Calculated properties

crystal & symmetry & method & remark & result \\
\hline
La$_{6}$As$_{2}$PSb$_{3}$ & C2/m, no. 12 & PBEsol & - & lattice constant a 7.635 Å; lattice constant b 13.22 Å; lattice constant c 7.707 Å; density 6.238 g/cm³; mean distance to the nearest neighbour 3.078 Å; β of the conventional cell 109.3 ° \\
AgCdAlSe$_{3}$ & Cm, no. 8 & PBEsol & doubtful: the gap is so narrow that the bands may be inverted & hole mass (harmonic mean over directions) 0.811 m_e \\